Computed values

| Compound | Space group | Case | Method | Remark | Result |
|---|---|---|---|---|---|
| Cs2Rb3LiF6 | C2 | - | LDA | - | calculated band gap 5.00 eV |
| BAl4AsSb4 | R3m | - | r²SCAN | - | volume 26.5 Å^3/atom |
| CaCu2GaAl | I-4m2 | - | PBEsol | - | elastic modulus C33 115.9 GPa; elastic modulus C44 40.38 GPa; isotropically averaged Drude plasma energy 6.613 eV; in-plane Drude plasma frequency 7.040 eV; c-axis unscreened plasma energy 5.663 eV; bulk resistivity × MFP, directional mean 9.139 10⁻¹⁶ Ω m² |
| BeCd2Te3 | P3m1 | +2.4% biaxial strain in the (0001) plane, other dimensions held | GW (G0W0 from r2SCAN) | - | calculated band gap 2.00 eV |
| HfRu2Sb2 | I4/mmm | - | MS-PBEl | - | volume 19.6 Å^3/atom |
| Zn2NiCu | P4/mmm | - | LDA | - | DOS near E_F (about ±0.2 eV) 0.395 states/eV per atom; average band velocity magnitude at E_F 6.857 10⁵ m/s |
| PbSnSeTe | Amm2 | +1% biaxial strain in the (010) plane | HSE12s | - | calculated lowest direct bandgap 0.758 eV |
| GeS2 | I-42d | +2.4% biaxial strain in the (110) plane | AM05 | - | energy relative to the unstrained structure 3.295 meV atom⁻¹; mean in-plane stress (negative in compression) 0.894 GPa |
| CaZrPd2 | P4/mmm | - | r2SCAN+rVV10 | doubtful | average band velocity magnitude at E_F 4.659 10⁵ m/s |
| ordered K1.5Rb0.5PdH2 | Amm2 | - | LDA | doubtful: it includes the strain energy of another functional's geometry | formation energy -0.30 eV per atom |
| IrNiGeSi | Pmn21 | - | r²SCAN | - | DOS near E_F (about ±0.2 eV) 0.159 states/eV per atom |
| Sc5FeSe6 | P-31m | - | PBEsol | not the ground state | elastic modulus C13 80.34 GPa; elastic modulus C33 151.2 GPa; elastic modulus C44 74.14 GPa; largest atomic spin magnetic moment 2.602 μ_B; isotropic Poisson ratio (VRH) 0.280; polycrystalline longitudinal sound velocity 5.232 km/s |
| Al4NP3 | P-4m2 | on the lattice of Ga4NP3 | HSE06 | - | calculated band gap 1.79 eV |
| A15 V3Al | - | +0.75% uniaxial strain along [110] | r²SCAN | - | DOS near E_F (about ±0.2 eV) 1.482 states/eV per atom; largest atomic spin magnetic moment 0.000 μ_B; energy relative to the unstrained structure 6.052 meV atom⁻¹; uniaxial normal stress (compression negative) -0.425 GPa |
| NiAuIn | Imma | +2% uniaxial strain along [010] | BLYP | - | volume 20.5 Å^3/atom |
| IrSi2 | P-62m | - | SG4 | - | DOS near E_F (about ±0.2 eV) 0.530 states/eV per atom |